Crystal & Space group & System & Method & Remark & Result \\
\hline
InGaZnO₄ in a low-density amorphous state at 5.24 g/cm³ & - & O atom (bonded to 1 In, 1 Ga and 1 Zn; 3.47 Å from the defect) at an O vacancy holding one H (charge -1; as H on metal; the missing O was bonded to 2 Ga and 2 Zn; nearest metals Ga at 1.8 Å, Zn at 2.5 Å, Ga at 2.9 Å, In at 3.3 Å and Zn at 3.5 Å) & r2SCAN & such values missed their lab check; a learned potential made the glass; it may ionize in a larger cell; metals trap two of the electrons, and in HSE06 such forms are almost never as stable as charge +1; includes a lasting rearrangement of the glass & oxygen-17 quadrupolar coupling C_Q 4.59 MHz; quadrupole asymmetry parameter η 0.65 \\
Σ5 (310)[001] symmetric tilt grain boundary in rutile TiO2 & - & - & HSE06 & not checked against measurements; may depend on the cell's size & work of separation of the interface 0.56 J/m2 \\
gas-phase dissociative electron attachment e⁻ + SiF4(NHMe2) → SiF4⁻ + HNMe2 & - & - & r2SCAN-D4//ωB97X-D3(BJ) & not checked against measurements & thermodynamic threshold energy at 0 K 0.78 eV \\
cubic Ir & Fm-3m, no. 225 & Ga_Ir at the 1/2⟨110⟩ edge dislocation, Burgers vector 1/2⟨110⟩, line along ⟨112⟩, glide plane (111), one defect per 9.4 Å of line & PBEsol & - & Ga nearest-neighbour distance at the dislocation core 2.55 Å; Löwdin Q(Ga), core site -0.76 e; core-centre distance of the minimum-energy site 3.4 Å; excess Voronoi volume of its most stable site in the clean dislocation core 8.3 % \\
m-Hf₀.₅Zr₀.₅O₂ (110) slab in vacuum (P21/c, 4 cation layers) & - & Hf and Zr in alternate planes, bare & r2SCAN+rVV10 & not checked against measurements & surface energy σ (mean of both faces) 1.73 J/m2; energy with respect to the bulk monoclinic (P21/c) phase 1029.0 meV per cation; ΔE_bulk of the parent phase relative to the m-phase (P21/c) 0.4 meV per cation; vacuum-level difference ΔE_vac between the two sides (absolute value) 0.02 eV \\
the Σ3 (111)[1-10] symmetric tilt grain boundary in diamond-cubic Ge & - & - & r2SCAN & - & minimum Ge-Ge separation 2.45 Å \\
bare (100)-oriented silicon surface with asymmetric dimers in a primitive (2×2) pattern & - & C atom (bonded to O and Co; one of 2 alike) of intact adsorbed Co(CO)3(NO), coverage 0.85 per nm² & r2SCAN ΔSCF on r2SCAN+rVV10 geometries & its lab check passed, but had no case like this; less sure, as electrons probably drifted into a level that the hole pulls down & C 1s BE (vs. E_vac of the adsorbate-free surface, one-point calibration to experiment) 291.60 eV \\
amorphous HfO2 with 6.7 OH per nm² & - & reaction O-H* + HfCp(NMe2)3 → O-Hf(C5H5)(NMe2)2* + HNMe2 (HfCp(NMe2)3 = (cyclopentadienyl)tris(dimethylamido)hafnium) at a full inhibitor layer of methanethiol (bound by MeSH + OH* → CH3S* + H2O; 3.3 per nm²), 1.19 nm² cell, gas at 10 Pa & transition-state theory on ωB97M-V//r2SCAN+rVV10 & not checked against measurements; a spectator ligand has slipped on or left its metal; one patch of a glass that a learned potential made; the top may be a constrained point on the way into the layer; with estimated vibrations & log10[k(250 °C)/s⁻¹] for the adsorbed precursor state reacting -9.9 \\
gas-phase reaction SiH2(NHtBu)2 → SiH(NHtBu) + tBuNH2 & - & - & ωB97M(2)//PBE0-D3(BJ) & not checked against measurements & HTS − H_reactants at 298 K, single step 294.4 kJ/mol \\
Ga segregated at the Σ5 (210)[001] symmetric tilt grain boundary in fcc Al & - & substituting on the most compressed Al site, one solute atom per 0.89 nm² & r2SCAN & this method missed its lab check & energy of the segregated solute minus that of the solute on a substitutional site in bulk Al -0.01 eV \\
3C polytype of SiC (F-43m) in which boron substitutes for 0.926% of the silicon atoms (4.5×10²⁰ dopants per cm³) & - & periodic array of neutral dopants, at the undoped r2SCAN lattice, no spin-orbit coupling & TASK on r2SCAN geometries & not checked against measurements & ΔEV on doping (host-core aligned) 0.074 eV; VBM spectral weight 93 %; B contribution to the valence band maximum 0.9 %; EC(doped) − EC(undoped) with the host cores aligned 0.039 eV; conduction-band-edge spectral weight after doping 100 %; atom-projected weight of B at the conduction band edge EC 0.1 % \\
splitting of chemisorbed SiF₂I₂ into adsorbed SiFI₂ and a fluorine adatom on Si-terminated NbSi₂(10-12) & - & - & r2SCAN+rVV10//rev-vdW-DF2 & the same calculation in rev-vdW-DF2 missed its lab check; a lower path, on which other bonds change too, may exist; DFT didn't follow the whole path & energy barrier for the surface reaction from the adsorbed initial state 0.70 eV; apparent activation energy relative to the gas-phase reactant 0.16 eV \\